Calculated properties

Formula & Symmetry & Case & Theory & Remark & Result \\
\hline
Cd₅HgSe₄Te₂ & P3m1 & under uniaxial strain of +1.5% in the [112̄0] direction & MACE-MPA-0+D3(BJ) (machine-learned potential) & - & lowest optical-branch frequency at the BZ center (negative for an imaginary mode) 16.22 cm⁻¹ \\
Ca₂CdTe₂S & Immm & - & WC & without LO-TO splitting & highest optical phonon frequency at Γ 239 cm⁻¹ \\
Nb₂Ni₂SiGe & Imma & - & HSE06 & - & theoretical bandgap energy 0.00 eV \\
PtRh2Ga & Cmmm & - & PBEsol & - & theoretical bandgap energy 0.00 eV \\
TlCdAsCl6 & P312 & - & MGGAC & - & electron effective mass 1.52 mₑ \\
SiO2 & R32 & at 10 GPa & PBEsol & - & lowest optical-branch frequency at the BZ center (negative for an imaginary mode) -116.8 cm⁻¹ \\
intermetallic BaAl₂Ga₂ & I4/mmm & - & rev-vdW-DF2 & - & formation energy per atom -0.43 eV per atom \\
RbTaF6 & Fm-3m & +1% uniaxial strain along [001] & WC & - & E_strained − E_unstrained 0.394 meV per atom; uniaxial stress σ (positive in tension) 0.370 GPa \\